Within RPBE//r²SCAN+rVV10, the etch step (*O)3SiF + HCl(g) → (*O)2SiClF + *OH (HCl breaking the Si-O back bond) on a-SiO₂, surface OH number density = 4.1 per nm² (at a site where one Si atom starts bonded to F at 1.59, O at 1.60, O at 1.63, O at 1.63 Å, 1.45 nm² cell) (remark: not checked against measurements; one patch of a glass that a learned potential made; one site of one small amorphous model; the reference surface relaxed to a lower form; the surface is metastable, as it has a lower form) is found to have an adsorption energy before reaction (negative if bound) of -0.02 eV, a reaction energy ΔEr from the isolated reactants to the product of -0.04 eV and a minimum ΔE_rxn over the sites sampled (separated reactants → product) of -0.79 eV. Within r²SCAN+rVV10, the etch step HBr(g) → Br (on 3 W) + H (on 1 O) (HBr splitting its H-Br bond, starting over W and O) on W(110), with half a layer of O in threefold hollows (2×1) (1.13 nm² cell) (remark: not checked against measurements) is found to have an adsorption energy before reaction (negative if bound) of -0.38 eV and a reaction energy ΔEr from the isolated reactants to the product of -1.40 eV. The reaction SiF4(g) → SiF3* + F* (dissociative adsorption) at two bonded surface atoms (bare Si and bare Si) on otherwise H-terminated Si(110) (1.25 nm² cell) was studied in r²SCAN+rVV10 (remark: not checked against measurements), where its reactant adsorption energy (negative if bound) equals -0.26 eV and its ΔE from reactants at infinite separation to product equals -1.95 eV. The etch step *HfCl + *O + HCl(g) → *HfCl-Cl + *O-H (HCl splitting its H-Cl bond; once the site has reacted with 1 HCl) on clean a-HfO₂ (1.19 nm² cell) was studied in rev-vdW-DF2//r²SCAN+rVV10 (remark: not checked against measurements; one patch of a glass that a learned potential made), where its adsorption energy before reaction (negative if bound) equals -0.51 eV. The reaction GeH4(g) → GeH3* + H* (dissociative adsorption; GeH3 goes to the C atom and H to the Si atom) at an atom of a step's edge and the lower terrace's nearest (bare Si and bare C) on stepped (0001̄) surface of 4H-SiC (bilayer step height), all other surface sites capped by H (2.62 nm² cell) was studied in RPBE//r²SCAN+rVV10 (remark: not checked against measurements), where its adsorption energy before reaction (negative if bound) equals 0.12 eV, its overall reaction energy, from the separated reactants to the product equals -1.68 eV and its best-site reaction energy, separated reactants to product (best of the sites found) equals -2.89 eV. Within HSE06-D3(BJ)//r²SCAN+rVV10, the ligand transfer F* + SiCl4 → Cl* + SiFCl3, which hands Cl to a top Ti atom (originally bonded to 4 O and 2 F) on fluorinated anatase TiO₂(101) carrying 10.3 F/nm² (1.16 nm² cell) (remark: not checked against measurements) is found to have an adsorption energy before reaction (negative if bound) of -0.48 eV, a net reaction energy including product desorption, relative to the separated reactants of -0.34 eV, a final-state energy before desorption, relative to the separated reactants of -0.77 eV and a desorption energy of the gaseous reaction product of 0.43 eV. Within RPBE//r²SCAN+rVV10, the ligand transfer F* + TiCl4 → Cl* + TiFCl3, which hands Cl to a top Al atom (originally bonded to 2 O and 2 F) on fluorine-passivated α-Al₂O₃(0001) with 10.2 fluorine atoms per nm² (1.37 nm² cell) (remark: not checked against measurements; the starting site has a lower form) is found to have an adsorption energy before reaction (negative if bound) of 0.26 eV, a net reaction energy including product desorption, relative to the separated reactants of 0.01 eV, a final-state energy before desorption, relative to the separated reactants of 0.33 eV and a desorption energy of the gaseous reaction product of -0.32 eV. The etch step (*Ge)(*GeH)2GeH + H2O(g) → (*GeH)2GeH(OH) + *GeH (H2O breaking the Ge-Ge back bond) on Ge(110):H (1 H per top Ge) (1.36 nm² cell) was studied in HSE06-D3(BJ)//r²SCAN+rVV10 (remark: not checked against measurements), where its reactant adsorption energy (negative if bound) equals -0.13 eV and its energy of the product state with respect to the non-interacting reactants equals 0.74 eV. The etch step CH3Cl(g) → CH3 (on 1 N) + Cl (on 1 Si) (CH3Cl breaking its C-Cl bond) on adsorbate-free β-Si₃N₄(0001) (1.50 nm² cell) was studied in HSE06-D3(BJ)//r²SCAN+rVV10 (remark: not checked against measurements; the surface is metastable, as it has a lower form), where its adsorption energy before reaction (negative if bound) equals -1.20 eV and its reaction energy ΔEr from the isolated reactants to the product equals -2.77 eV. The reaction SiH2Cl2(g) → SiH2Cl* + Cl* (dissociative adsorption; SiH2Cl goes to the Si atom and Cl to the Ge atom) at neighbouring atoms of two dimers in one row (bare Si and bare Ge) on Si(001)-(2×1) with all other surface sites capped by H (2.36 nm² cell) was studied in RPBE//r²SCAN+rVV10 (remark: not checked against measurements), where its adsorption energy before reaction (negative if bound) equals 0.24 eV, its overall reaction energy, from the separated reactants to the product equals -1.27 eV and its best-site reaction energy, separated reactants to product (best of the sites found) equals -1.61 eV. Within rev-vdW-DF2//r²SCAN+rVV10, the ligand transfer F* + SiCl2(CH3)2 → Cl* + SiFCl(CH3)2, which hands Cl to the added Al atom (originally bonded to 5 F) on α-AlF3(01-12) with one added AlF3 unit (1.92 nm² cell) (remark: not checked against measurements) is found to have an adsorption energy before reaction (negative if bound) of -0.79 eV, a net reaction energy including product desorption, relative to the separated reactants of -0.11 eV, a final-state energy before desorption, relative to the separated reactants of -1.29 eV and a desorption energy of the gaseous reaction product of 1.18 eV. The ligand transfer F* + AlCl(CH3)2 → Cl* + AlF(CH3)2, which hands Cl to a top Zn atom (originally bonded to 4 F and 1 O) on fluorinated wurtzite ZnO (101̄0) surface with an F coverage of 11.9 nm⁻² (1.34 nm² cell) was studied in RPBE//r²SCAN+rVV10 (remark: not checked against measurements; the surface is metastable, as it has a lower form), where its adsorption energy before reaction (negative if bound) equals -0.58 eV, its net reaction energy including product desorption, relative to the separated reactants equals -0.58 eV, its final-state energy before desorption, relative to the separated reactants equals -0.95 eV and its desorption energy of the gaseous reaction product equals 0.37 eV.